Calculated properties

Crystal, Symmetry, Case, Method, Remark, Result
Cu1 S2 Sc1, No. 156, -, r²SCAN+rVV10, -, calculated density 4.00 g/cc; energy relative to competing phases -30 meV per atom; cohesive energy per atom 5.13 eV atom⁻¹
TlAuBr4, C2/c, (111) surface, the study of adsorption in HSE06 (starting from r²SCAN+rVV10's structures), -, CO adsorption energy (HSE06) -0.06 eV
Bi1 Ga26 N27(110) slab, No. 225, -, r2SCAN, may be polar, surface formation energy 1.1 J/m²
Cr5 Se4 Te4, No. 12, -, r2SCAN, -, B0 50 GPa
Ag2 Ga1 In1 Se2 Te2, No. 5, -, "r²SCAN+rVV10, without spin-orbit coupling, averaged at 300 K, over all directions", -, direction-averaged hole mass 0.67 m₀
tristrontium aluminate (Sr₃Al₂O₆), No. 166, -, r²SCAN+rVV10, -, shear modulus G 53 GPa; Young's modulus of elasticity 136 GPa
N48 Sc15 Ta1 W16, No. 1, -, r2SCAN, -, formation energy -1.1 eV atom⁻¹
Nb3 Nd2 Si4, No. 14, -, r2SCAN, -, shear modulus G 92 GPa; Young's modulus of elasticity 225 GPa
O5 Si1 V2, No. 70, -, r2SCAN, -, atomic volume 11 Å3/atom
Ag2 Cs2 S4 Ti1, No. 132, -, DD-r²SCANH with spin-orbit coupling, -, energy by which the lowest direct gap exceeds the band gap with the DD-r2SCANH functional 0.52 eV
Ba2Sc2O5, Ima2, -, r2SCAN, -, net magnetization 0.0 Bohr magnetons per atom
Cs1 Gd1 Hg1 Te3, No. 63, -, HSE06, -, calculated energy gap 1.7 eV
Au1 K3 Te1, No. 63, -, r2SCAN, -, lowest energy change on exchanging the positions of two dissimilar atoms 0.48 eV
Be1 Na2 O4 Si1, No. 29, -, HSE06, -, "calculated smallest direct band-gap energy Eg,dir 6.64 eV"
Pd72GeSi23, P1, -, r2SCAN, -, formation energy -0.6 eV atom⁻¹
Br1 Ce1 N1, No. 129, -, HSE06+D3, -, net magnetization 0.0 Bohr magnetons per atom